Computed values

Q: What does derived from HSE06, and from the study of doping limits (r²SCAN+rVV10, against HSE06's band edges) give for LiCdInI₄ [#62]?
A: The energy difference between the n-type and p-type doping limits is 0.69 eV.

Q: What does DFT-r2SCAN give for the (105) facet of TiSi₂ (titanium disilicide) [#141]?
A: The surface formation energy is 1.69 J/m^2.

Task: estimate the r²SCAN+rVV10 result for Cs₃Ca₂F₇ [#139].
Answer: ρ_calc 4.28 g/cm³, decomposition energy ΔEd (compound minus competing phases) 0 meV/atom and energy of cohesion 4.73 eV/atom

Q: What does r²SCAN+D4 give for LiBiO₂(OH)₂ [#15]?
A: The ρ_calc is 5.55 g/cm³ and the decomposition energy ΔEd (compound minus competing phases) is 21 meV/atom.

Task: estimate the DFT-r2SCAN result for Mg₂Zn₇Sn₂TeO₁₆ [#20].
Answer: formation enthalpy -1.82 eV/atom

Task: estimate the optB86b-vdW result for ZrSe₂ (zirconium diselenide) [#186].
Answer: sliding energy barrier 1.12 meV Å⁻² and energy barrier for interlayer sliding at the more resistant gap if two exist 1.12 meV Å⁻²

Q: What does r²SCAN+rVV10 give for Tl₁₁AgSr₁₂Br₂₄Cl₁₂ [#8]?
A: The magnetic moment is 0.00 Bohr magnetons per atom.

Task: estimate the DFT-r2SCAN result for NbNi6As [Pm-3m].
Answer: modulus of elasticity in shear 70 GPa and Young modulus 188 GPa

Task: estimate the DFT-r2SCAN result for Ba₄MnO₆ [#139].
Answer: formation enthalpy -2.69 eV/atom

Q: What does DFT-r2SCAN give for NbRh₄Ga₃ [#11]?
A: The ρ_calc is 10.42 g/cm³, the energy of cohesion is 5.27 eV/atom and the Fermi-level density of states is 0.311 per eV per atom.

Q: What does DFT-r2SCAN give for the (100) facet of Ca₉Si₄O₁₆(O₂) [#14]?
A: The VBM depth below vacuum is 3.65 eV.

Q: What does r²SCAN+U+rVV10 give for BiCu₂O₄ [#88]?
A: The V/N is 11.5 A^3/atom.

Task: estimate the PBE0 result for Ca18Mg5PtO24 [P1].
Answer: formation enthalpy -2.77 eV/atom

Q: What does DFT-r2SCAN give for Zr₂Re₃Os(10-14) [#148]?
A: The surface formation energy is 2.95 J/m^2.

Task: estimate the r²SCAN+rVV10 result for Cs₃BiS₃ [#198].
Answer: ρ_calc 4.38 g/cm³, decomposition energy ΔEd (compound minus competing phases) -79 meV/atom and energy of cohesion 3.18 eV/atom

Task: estimate the DFT-r2SCAN result for LaRu₂SiC [#63].
Answer: magnetic moment 0.00 Bohr magnetons per atom

Task: estimate the DFT-PBEsol result for VAs (vanadium arsenide) [#194].
Answer: B0 159 GPa

Q: What does DFT-r2SCAN give for Sc8C4N [R-3m]?
A: The specific surface energy of the easiest face in its most favourable termination is 1.01 J/m^2 and the Φ (lowest-energy face, lowest-energy termination) is 4.20 eV.

Q: What does DFT-r2SCAN give for GaTi₃O₈ [#71]?
A: The ρ_calc is 4.54 g/cm³, the decomposition energy ΔEd (compound minus competing phases) is 120 meV/atom, the energy of cohesion is 6.11 eV/atom and the Fermi-level density of states is 0.19 per eV per atom.

Q: What does DFT-PBEsol give for Hf4AgB6Bi [P3m1]?
A: The V/N is 12.8 A^3/atom.

Task: estimate the DFT-PBEsol result for Ti3Nb2Au3C4 [P63/mmc].
Answer: V/N 12.7 A^3/atom

Q: What does DFT-r2SCAN give for the (211) facet of CaAl₂S₄ (calcium thioaluminate) [#62]?
A: The surface formation energy is 0.60 J/m^2.

Q: What does the study of adsorption in HSE06 (starting from r²SCAN+rVV10's structures) give for the (110) surface of BeTe [F-43m] (slab: large)?
A: The adsorption energy E_ads of CO calculated with the HSE06 hybrid functional is -0.71 eV.

Task: estimate the DFT-r2SCAN result for AcZrO₂N [#62].
Answer: magnetic moment 0.00 Bohr magnetons per atom

Task: estimate the r²SCAN+rVV10 result for Mg₅Bi₂Te₂ [#122].
Answer: magnetic moment 0.00 Bohr magnetons per atom

Q: What does DFT-r2SCAN give for KCo₃Al₆Si₂ [#99]?
A: The magnetic moment is 0.00 Bohr magnetons per atom.

Q: What does DFT-r2SCAN give for the He interstitial (Heᵢ) in Lu₄Al₂C₅ [#10] (remark: in a cell of 44 atoms)?
A: The binding energy (BE) of one additional He atom is -0.94 eV and the ΔV_rel(He_i) is 0.3 Å³.

Q: What does DFT-HSE06 give for NaLi5MgTe4 [C2/c]?
A: The calculated minimum direct band gap is 3.36 eV.

Task: estimate the r²SCAN+rVV10 result for Ta₂PtSe₇ [#12].
Answer: modulus of elasticity in shear 24 GPa and Young modulus 59 GPa

Task: estimate the DFT-HSE06 result for ordered Na₀.₅Li₀.₅BiSe₂ [#166].
Answer: calculated minimum direct band gap 1.67 eV

Task: estimate the DFT-r2SCAN result for CaSc₄InN₃ [#63].
Answer: magnetic moment 0.00 Bohr magnetons per atom

Task: estimate the DFT-r2SCAN result for Ti₂W₂AlC₃(10-12) [#194].
Answer: WF 4.05 eV